| Formula | Symmetry | Case | Method | Remark | Result |
|---|---|---|---|---|---|
| thermal Ir ALD on Ir(211) using (MeCp)Ir(CHD) followed by H₂O | - | doses: 10 Pa for 2 s then 100 Pa for 10 s, with 5 s purges, chd: 1,3-cyclohexadiene | a mean-field microkinetic model on rev-vdW-DF2 (worse than guessing on published processes) | this model missed its lab check; every site acts as a step edge in the model; the precursor already loosens a ligand as it lands; the model has no sink for the precursor's carbon, so any that stays limits growth; by-products leave only because the model's crowding weakens their binding; self-limited growth, with solid C favoured; growth that counts as self-limited may still rise with the dose | net per-cycle Ir growth at 200 °C 1.1 atoms/nm² |
| amorphous InGaZnO_x (In/Ga/Zn molar ratio 4/1/1) | - | O atom (bonded to 4 In; 3.17 Å from the defect) at an O vacancy (charge 0; the missing O was bonded to 4 In; nearest metals In at 2.0 Å, In at 2.1 Å, In at 2.5 Å, In at 2.7 Å and Ga at 3.4 Å) | r2SCAN | not checked against measurements; a learned potential made the glass; with the core hole its sign may differ | initial-state O 1s core-level binding energy shift relative to the O average in the defect-free film 0.18 eV; initial-state oxygen 1s core-electron binding energy minus that of the same atom without the defect -0.03 eV |
| interstitial H near the interface of Al2O3 on In-terminated InAs(001) | - | 2.1 Å into the InAs from interface 2, the lower cation-terminated (001) face of InAs against Al2O3, bonded to 1 As at charge +1, bonded to 1 In at charge -1 | HISS | one site in one model; shallow levels aren't counted; includes a wider rearrangement of the stack | stable charge state across the InAs band gap 1 e |
| CH3NH2 adsorbed on Pt(111) | - | - | detailed balance with unit sticking on RPBE//rev-vdW-DF2 | the same calculation in rev-vdW-DF2 missed its lab check on binding energies | log10 k_des (s⁻¹) at 200 °C 10.8; log10 k_des (s⁻¹) at 300 °C 11.8; log10 k_des (s⁻¹) at 400 °C 12.5 |
| amorphous Ga2O3 | - | O atom (neighbours Ga at 1.79 Å (which has 4 O), Ga at 1.84 Å (4 O)), defect-free, quenched sample 6, 1 eV broadening, energy scale calibrated to ZnO's measured peak | r²SCAN with half a core hole | not checked against measurements; a learned potential made the glass | maximum cross-section σ_max of the 1st of 3 O K-edge absorption peaks 1.05 Mb; O K-edge absorption cross section at the 2nd of 3 peaks 0.93 Mb; absolute height of the 3rd of 3 oxygen K-edge absorption peaks 0.85 Mb |
| amorphous InGaZnO_x (In/Ga/Zn molar ratio 1/4/1) | - | O atom (bonded to 3 Ga; 2.37 Å from the defect) at an O vacancy holding two H (charge 0; as two H on metals; the missing O was bonded to 2 Ga and 1 Zn; nearest metals Ga at 1.8 Å, Ga at 2.4 Å, Zn at 2.6 Å, Ga at 3.0 Å and Ga at 3.6 Å) | HSE06 on r²SCAN geometries | such values missed their lab check; a learned potential made the glass; includes a lasting rearrangement of the glass | electric quadrupole coupling constant C_Q of the O-17 nucleus 6.78 MHz |
| polar orthorhombic HfO₂ | Pca2₁ | pair made of C substituting for O and a missing O atom (C_O–V_O), charge +1, spin 1/2, on the O site with 4 Hf at a mean 2.18 Å and the O site with 4 Hf at a mean 2.18 Å, about C1 symmetry, nucleus: Hf with 7 O at 2.02 to 2.25 Å, 4.45 Å from the atom with the most spin | HSE06 | this charge is never the stable one; the electron may be partly the host's own; the isotropic part lacks core polarization | ¹⁷⁷Hf Fermi contact hyperfine interaction 18.4 MHz; ¹⁷⁷Hf anisotropic hyperfine parameter b (A∥ = a + 2b) 1.51 MHz |
| Al₇BN₈ | Cm | Ti in an interstitial position (Tiᵢ), alloy with an ordered atomic arrangement | r²SCAN with HSE06 band edges | a lower state may be missing; the guest may have taken a host atom's site; a charge may not be stable | ZPL energy for hole capture by the +1 charge state 3.18 eV; relaxation energy for hole capture in charge state +1 0.72 eV; average phonon energy ⟨ħω⟩ for hole trapping at a defect of charge +1 85 meV; lower bound to the Huang-Rhys S factor for hole capture at a centre in charge state +1 8.5; classical barrier height Eb for nonradiative h⁺ capture at q = +1 2.10 eV; emission linewidth at room temperature for hole capture by the +1 charge state 0.60 eV |
| bare α-Al₂O₃(11̄02) slab | - | ordered monolayer of the alcohol C8H18O (R-OH → RO* + H*, R = octyl, H* on a surface anion), areal density 4.11 nm⁻², 1-molecule supercell | r²SCAN+rVV10 on rev-vdW-DF2 geometries | this kind of calculation missed its lab check; such changes were mostly too negative | coating-induced vacuum level shift without band bending -0.46 eV |
| amorphous gallium-zinc oxide (2:1 Ga:Zn) | - | Ga atom (bonded to 4 O at 1.82 to 1.96 Å), defect-free quenched configuration #3 | LAK on r²SCAN geometries | such values missed their lab check; a learned potential made the glass | C_Q(⁷¹Ga) 18.1 MHz |
| monoclinic ZrO₂ | - | pair made of Ga substituting for Zr and F in an interstitial position (Ga_Zr–Fᵢ), charge -1, spin 1/2, about C1 symmetry, nucleus: O with 1 O at 2.07 Å and 3 Zr at 2.09 to 2.17 Å, 2.07 Å from the atom with the most spin | HSE06 | this charge is never the stable one | site-projected net spin of p character (PAW sphere) 0.306 electrons |
| oxidation of Si(GeH₃)₂(OH)-GeH₃ (cluster model of SiGe) at the Si-Ge bond by CH₃CO₃H in the presence of HF in water | - | +3 explicit H2O, [preassociated etchant] = 1 M, stepwise oxidation | r²SCAN-D4/SMD//B3LYP-D4 | this method missed its lab check; the change with temperature is unreliable; ωB97M-V's barriers for Ge and SiGe are far above those from measured etch rates | lg(k/s⁻¹) per bond from Eyring theory at 80 °C and c(preassociated etchant) = 1 mol/L 1.5 |
| OH/H-terminated Si(100)-(2×1) (one of each per dimer, all OH on the same side of the dimer row) | - | band of the umbrella of CH3 bonded to N (3 modes per cell) at the reacting site after the step O-H* + Hf(NEtMe)4 → O-Hf(NEtMe)3* + HNEtMe, simulation cell of 1.2 nm² | r²SCAN+rVV10 | not checked against measurements; the product may have lower forms | infrared band strength per cell for out-of-plane polarisation 0.7 km/mol |
| oxygen vacancy (V_O) close to the interface between amorphous La₂O₃ and amorphous HfO₂ | - | site in the amorphous HfO₂ film, 0.4 Å off interface 2, bonds to 3 hafnium and 1 lanthanum | TASK | one site in one model; a metastable level in HSE06; not converged with the cell's size; the same calculation in HSE06 missed its lab check | (+1/0) charge transition level above the VBM of amorphous La₂O₃ 2.96 eV |
| tmeda adsorbed on Co/Si-terminated CoSi2(110) | - | tmeda: tetramethylethylenediamine | detailed balance with unit sticking on rev-vdW-DF2 | this method missed its lab check on binding energies | log10 k_des (s⁻¹) at 200 °C 4.8; log10 k_des (s⁻¹) at 300 °C 7.3; log10 k_des (s⁻¹) at 400 °C 9.0 |
| interstitial O near the interface of Al2O3 on cation-terminated In0.5Ga0.5As(001) | - | 0.7 Å into the In0.5Ga0.5As from interface 2, the lower cation-terminated (001) face of In0.5Ga0.5As against Al2O3, bonded to 1 As + 1 In at charge +2, bonded to 1 Al + 1 Ga + 1 In at charge -2 | r2SCAN | one site in one model; includes a wider rearrangement of the stack; the defect moves or rebonds away from this site; not converged with the cell's size; its depth differs with its charge; the same calculation in HSE06 missed its lab check | effective U for charge state 0 1.12 eV |
| gas-phase conversion of InCl₂F to InClF₂ via protonolysis by HF with release of HCl | - | - | CCSD(T)//ωB97X-D3(BJ) | - | ΔH_rxn at 298 K 58.6 kJ/mol |
| diffusion of the interstitial N along the Σ11 (113)[1-10] symmetric tilt grain boundary in L12 Al3Sc | - | - | PBEsol | not checked against measurements | ΔE_seg (reference: same defect in bulk Al₃Sc, negative = segregation favored) -0.56 eV |
| amorphous InGaZnO_x (In/Ga/Zn molar ratio 1/2/1) | - | O atom (bonded to 1 In, 1 Ga and 1 Zn; 3.68 Å from the defect) at interstitial H (charge -1; as a hydroxyl; nearest metals Zn at 2.5 Å, Ga at 2.5 Å, Ga at 2.6 Å, Zn at 2.9 Å and Ga at 3.1 Å) | HSE06 on r²SCAN geometries | such values missed their lab check; a learned potential made the glass; it may ionize in a larger cell; metals trap two of the electrons, and in HSE06 such forms are almost never as stable as charge +1; includes a lasting rearrangement of the glass | electric quadrupole coupling constant C_Q of the O-17 nucleus 5.31 MHz |
| transition state for the gas-phase abstraction reaction ZrF₄ + SiCl₃ → ZrF₃ + SiCl₃F | - | on the S = 1/2 spin surface | ωB97X-D3(BJ) | - | magnitude of the imaginary wavenumber 112 cm^-1; length of the shorter additional bond between the reactants (Zr-Cl) 2.66 angstrom; Zr-Cl Mayer bond index for the shorter of the additional bonds between the reactant fragments 0.42; length of the longer additional bond between the reactants (Zr-Cl) 2.71 angstrom; Zr–Cl Mayer bond order (longer extra bond linking the reactants) 0.39; Σq_Hirshfeld (atoms of reactant 1) -0.12 e |
| clean Mo(110) surface | - | Si atom (bonded to 2 H, and to 4 Mo of the surface) of intact adsorbed SiH2, surface concentration Γ = 0.89 nm⁻² | PBEsol ΔSCF on r²SCAN+rVV10 geometries | not checked against measurements; at best metastable, as a reacted form is lower | work-function-corrected Si 2p3/2 binding energy shift vs. Si with 2 bonded H neighbours in SiH₂ vapour (Φ of the adsorbate-free surface added) -4.40 eV |
| HF/Si-terminated TaSi₂(101̄2) with an F precoverage of 19.6 nm⁻² | - | A = 1.53 nm² | r²SCAN+rVV10//rev-vdW-DF2 | the same calculation in rev-vdW-DF2 missed its lab check on clean surfaces; the surface itself rearranges; the layer rearranges into a lower form than its reference; the layer has a lower arrangement that the search missed; may include a further rebuilding of the surface | E_ads (negative if bound) -0.77 eV |
| Zn substituting for Ti at the (131) twin boundary in C54 TiSi2 | - | one solute atom per 0.73 nm², with a the shortest axis and c the longest | PBEsol | not checked against measurements | ΔW_sep per solute atom (Rice-Wang), solute at the most stable site of either fracture surface, negative for embrittlement -1.82 eV |
| amorphous InGaZnO_x (In/Ga/Zn molar ratio 5/1/3) | - | O atom (bonded to 2 In and 2 Zn; 3.14 Å from the defect) at an O vacancy holding one H (charge +1; as H on metal; the missing O was bonded to 2 In and 2 Zn; nearest metals Zn at 1.9 Å, Zn at 2.0 Å, In at 2.2 Å, In at 2.4 Å and Ga at 3.3 Å) | LAK on r²SCAN geometries | such values missed their lab check; a learned potential made the glass | electric quadrupole coupling constant C_Q of the O-17 nucleus 2.37 MHz |
| OH-functionalized amorphous SiO₂ at 4.1 OH/nm² | - | etch step (*O)3SiF + HCl(g) + NH3(g) → (*O)2SiClF + *OH + NH3(g) (HCl breaking the Si-O back bond, with NH3 as the proton's relay), attack on the 1.63 Å bond of the Si with pre-reaction bonds to F (1.58 Å) and O (1.60, 1.61, 1.63 Å), in a cell of 1.45 nm² | transition-state theory on HSE06-D3(BJ)//r²SCAN+rVV10 with a ωB97M-V cluster correction | r2SCAN+rVV10 missed its lab check on barriers; a higher saddle may lie on the way; a proton is already shared or passed in the adsorbed state; one patch of a glass that a learned potential made; one site of one small amorphous model; the reference surface relaxed to a lower form; the saddle covers only a later part of the step; the surface is metastable, as it has a lower form | log10 of the forward rate constant (s⁻¹) at 25 °C, starting from the adsorbed reactant -11.3; log10 of the forward rate constant (s⁻¹) at 250 °C, starting from the adsorbed reactant -1.1; log10 of the forward rate constant (s⁻¹) at 600 °C, starting from the adsorbed reactant 4.5 |
| wurtzite AlN | P63mc | Hf on Al's site next to Sc on Al's site, charge -1, spin 1, about Cs symmetry, nucleus: Al with 4 N at 1.84 to 1.89 Å, 3.24 Å from the atom with the most spin, mean of 2 alike | HSE06 | the isotropic part lacks core polarization | isotropic hyperfine parameter a for ²⁷Al 15.4 MHz; ²⁷Al anisotropic hyperfine constant b (A∥ = a + 2b) 0.87 MHz |
| β-Si3N4(0001) with 6.0 NH2 and 6.0 NH per nm² | - | band of the free N-H stretch of hydrogen-bonded NH2 bonded to Hf and Si (one mode per cell) at the reacting site before the step N-HfCl2(NH2)* + NH3 → N-HfCl(NH2)2* + HCl (earlier: HfCl4 binds at N-H and loses Cl as HCl, then NH3 replaces the grafted group's Cl with NH2, releasing HCl), 1.5 nm² cell | PBEsol | not checked against measurements | infrared band strength per cell for out-of-plane polarisation 14 km/mol |
| amorphous In-Ga-Zn oxide (In:Ga:Zn = 1:1:4) | - | In atom (bonded to 5 O; 2.74 Å from the defect) at an O vacancy holding two H (charge +2; as one H on metal and a hydroxyl; the missing O was bonded to 1 In, 1 Ga and 2 Zn; nearest metals Ga at 1.9 Å, Zn at 2.0 Å, In at 2.6 Å, Ga at 3.3 Å and Zn at 3.5 Å) | r2SCAN | not checked against measurements; a learned potential made the glass; the structure isn't a minimum in HSE06; without the cell's charged background, about 0.2 eV higher per unit of positive charge; with the core hole its sign may differ | initial-state In 1s core-level binding energy shift relative to the In average in the defect-free film 0.60 eV; initial-state indium 1s core-electron binding energy minus that of the same atom without the defect 0.56 eV |
| amorphous indium-gallium oxide (1:2 In:Ga) | - | In atom (with a share of the trapped electrons; neighbours O at 2.09, 2.15, 2.16 and 2.45 Å; nearest metal Ga at 2.54 Å; 2.69 Å from the defect) at an O vacancy holding one H (charge -1; as H on metal; the missing O was bonded to 3 In and 1 Ga; nearest metals Ga at 1.8 Å, In at 2.2 Å, In at 2.4 Å, In at 2.7 Å and Ga at 2.8 Å) | r2SCAN | a learned potential made the glass; metals trap two of the electrons, and in HSE06 such forms are almost never as stable as charge +1; includes a lasting rearrangement of the glass | ns(defect) − ns(no defect) within the same atom's sphere 0.19 |
| gas-phase abstraction reaction between Al(N(CH₃)₂)3 and bromine atoms producing Al(CH₃NCH₂)(N(CH₃)₂)2 plus HBr | - | - | collision-limit rate theory on PBE0-D3(BJ)//ωB97X-D3(BJ) | no saddle was found, and the real rate may be far lower; the pair may be trapped as a complex | common logarithm of an upper bound on the second-order rate coefficient in cm³ molecule⁻¹ s⁻¹ at 100 °C in the infinite-pressure limit -9.5; common logarithm of an upper bound on the second-order rate coefficient in cm³ molecule⁻¹ s⁻¹ at 200 °C in the infinite-pressure limit -9.5; common logarithm of an upper bound on the second-order rate coefficient in cm³ molecule⁻¹ s⁻¹ at 300 °C in the infinite-pressure limit -9.4; common logarithm of an upper bound on the second-order rate coefficient in cm³ molecule⁻¹ s⁻¹ at 400 °C in the infinite-pressure limit -9.4 |
| clean W(110) surface | - | etch step CF4(g) → CF2 (on 1 W) + 2 F (each on 1 W) (CF4 breaking its C-F bond), cell area 1.13 nm² | transition-state theory on RPBE//r²SCAN+rVV10 | not checked against measurements | log10 of the reaction rate per free site (s⁻¹) from the gas at 1 Torr and 25 °C -20.4; log10 of the reaction rate per free site (s⁻¹) from the gas at 1 Torr and 250 °C -10.0; log10 of the reaction rate per free site (s⁻¹) from the gas at 1 Torr and 600 °C -4.2 |
| wet-chemical Si-Ge bond oxidation in SiGe (Si(GeH₃)₂(OH)-GeH₃ cluster) by aqueous H₂O₂ containing HCl | - | +3 explicit H2O, [preassociated etchant] = 1 M, stepwise oxidation | B3LYP-D4/C-PCM | this method missed its lab check; a structure keeps a stray imaginary mode; ωB97M-V's barriers for Ge and SiGe are far above those from measured etch rates | ΔG(lower → upper point) at T = 25 °C using the barrier-determining pair from ωB97M-V 95.2 kJ/mol |